compound & system & functional & workfunction [eV] \\
\hline
In8Se & (100) film, about 11 Å thick & PBEsol & 3.94 \\